Calculated properties

| Compound | Case | Functional | Remark | Result |
|---|---|---|---|---|
| monoclinic hafnium oxide | vacancy-assisted diffusion of substitutional fluorine on oxygen sites, path: the lowest for long-range travel within one plane, charge +3 | DFT-r2SCAN | the pair may not be bound; a rival form or path lies close; not checked against measurements | migration volume ΔVm = ∂Em/∂P -2.7 Å³; ∂Em/∂ε_biax in the (001) plane, tensile strain positive 13 meV/%; dE_m/dε (uniaxial stress ∥ [100], tensile ε > 0) 8 meV/% |
| germanium | interstitial ruthenium (Ru_i) diffusion, path: the lowest for long-range travel, charge 0 | DFT-HSE06 | the same calculation in r2SCAN missed its lab check | migration volume ΔVm = ∂Em/∂P 7.6 Å³; rate of change of the diffusion barrier with equibiaxial tensile strain in the (001) plane, lowest value over orientations -68 meV/%; highest slope of migration energy vs. tensile biaxial strain in the (001) plane among hop orientations -22 meV/%; lowest (signed) strain coefficient of the migration energy among orientations, under uniaxial tension along [110] -45 meV/%; max. dE_m/dε over orientations (uniaxial stress ∥ [110], tensile ε > 0) -1 meV/% |
| aluminum | interstitial helium (He_i) diffusion, path: the lowest for long-range travel | DFT-r2SCAN | a rival form or path lies close; the same calculation in PBEsol missed its lab check | migration volume ΔVm = ∂Em/∂P 2.1 Å³; rate of change of the diffusion barrier with equibiaxial tensile strain in the (111) plane, lowest value over orientations -67 meV/%; highest slope of migration energy vs. tensile biaxial strain in the (111) plane among hop orientations 4 meV/%; dE_m/dε (uniaxial stress ∥ [100], tensile ε > 0) -4 meV/% |
| silicon | interstitial sulfur (S_i) diffusion, path: the lowest for long-range travel, charge 0 | DFT-HSE06 | the same calculation in r2SCAN missed its lab check | migration volume ΔVm = ∂Em/∂P -0.7 Å³; rate of change of the diffusion barrier with equibiaxial tensile strain in the (001) plane, lowest value over orientations -97 meV/%; highest slope of migration energy vs. tensile biaxial strain in the (001) plane among hop orientations 210 meV/%; lowest (signed) strain coefficient of the migration energy among orientations, under uniaxial tension along [110] -49 meV/%; max. dE_m/dε over orientations (uniaxial stress ∥ [110], tensile ε > 0) 133 meV/% |